Simulation summary

r2SCAN run on AlCa₂ in #62 finished: absorptive part of the interband relative permittivity at 3 eV = 5.0, absorptive part of the interband relative permittivity at 5 eV = 3.6
r²SCAN+U+rVV10 run on CoFrCl₃ in #194 finished: elastic constant C11 = 36.4 GPa, elastic constant C12 = 14.2 GPa, elastic constant C13 = 8.9 GPa, elastic constant C33 = 64.0 GPa, elastic constant C44 = 9.2 GPa
r2SCAN run on ScAuSrSe₃ in #63 finished: valence-band separation Ev1 − Ev2 = 0.03 eV
r²SCAN+rVV10 shifted to the HSE06 gap run on C₁₁H₁₆Ag₄I₄N₄ in #13 finished: absorption threshold for vertical transitions at α = 1 μm⁻¹ = 3.58 eV, calculated absorption onset relative to the band gap = 0.02 eV, absorption threshold for vertical transitions at α = 10 μm⁻¹ = 4.26 eV, direct absorption coefficient at 589 nm = 0.00 per μm, ideal solar cell efficiency for a 0.5 μm thick absorber with direct absorption only = 1.0 %